Simulation summary

With r2SCAN, we obtain for an O vacancy (charge +1; the missing O was bonded to 1 Ga and 3 Zn; nearest metals Ga at 1.8 Å, Zn at 2.5 Å, Zn at 2.5 Å, Zn at 2.7 Å and Zn at 3.7 Å) in amorphous InGaZnO4 of low density (5.24 g/cm³) (remark: not checked against measurements; a learned potential made the glass; this form is never the stable one in HSE06) a standard deviation of the whole ESR pattern from In, Ga and H hyperfine splittings of 104.1 mT, a standard deviation of the whole ESR pattern from In, Ga and H hyperfine splittings (without the nucleus that adds most) of 10.8 mT and a participation ratio of the spin (as a share of a cell of about 170 atoms) of 0.026.
With r²SCAN ΔSCF on r²SCAN+rVV10 geometries, we obtain for an F atom (bonded to Si of the surface) of reacted SiF4 (split into F3Si (on O) and F (on Si)) on dried amorphous SiO2, with strained, exposed Si and 1.4 free OH per nm² (coverage 0.69 per nm²) (remark: its lab check passed, but had no case like this; one small patch, and a learned potential made the glass; the surface is metastable, as it has a lower form; other products may be lower) a core-level F 1s binding energy (from the vacuum level of the adsorbate-free surface, calibrated to one measured line) of 692.76 eV.